crystal  case  functional  remark  result
zincite (OZn)  Li–N defect pair (Li_i–N_O), charge 0, Cs symmetry, local vibrational mode: the 5th highest of 6, mostly of atoms other than the defect's N and Li, in a phonon gap  DFT (r2SCAN)  -  mode kinetic energy fraction on O at 1.91 Å from the defect Li atom (higher value of 2 such neighbors) 0.59; proportion of the vibrational mode's kinetic energy carried by an O neighbour 1.91 Å away from the Li of the defect (lesser share of 2 such neighbours) 0.21; squared amplitude of the normalized mass-weighted eigenvector on an O atom close to the defect 0.03; fraction of the mode's kinetic energy on a Zn atom 2.41 Å from the defect's Li atom 0.02
slab model of the tetragonal Hf0.5Zr0.5O2 (101) surface (P42/nmc, free-standing, 6 cation layers)  indices relative to a 3.6 × 3.6 × 5.2 Å cell, Hf and Zr ordered in alternate planes, without passivation, 2 Lu_Hf and 1 O vacancy per 45 Å² cell, dopants in the slab's central layers  r²SCAN on r²SCAN+rVV10 geometries  not checked against measurements; the doped film is only metastable; includes a rearrangement of a face  ΔE_sol for host + bixbyite Lu2O3 → Lu-doped host + monoclinic HfO2 -0.102 eV per Lu; vacuum-level step change abs(ΔE_vac(doped) − ΔE_vac(undoped)) 0.41 eV